First-principles data

r²SCAN gives TiAgAu2 in P4/mmm, No. 123 a unscreened plasma energy of free electrons of 5.66 eV, a least unscreened plasma energy over polarisations of 5.21 eV, a lowest plasmon of 10.29 eV, a plasmonic quality −ε1/ε2 at 633 nm of 0.53, a sunlight absorbed by an opaque piece of 36 % and a daylight through a 10 nm film of 33 %.
r²SCAN gives ThCr2Si2-type TlCo2Se2 in I4/mmm a Curie Weiss temperature of 618 K.
r2SCAN+rVV10 gives C2H7NS in Cc, No. 9 an energy above hull of 79 meV/atom, a cohesive energy of 3.81 eV/atom and a density of 1.25 g/cm³.
r²SCAN gives RhPd8Pt2 in C2/m, No. 12 a states at the Fermi level of 1.15 per eV per atom.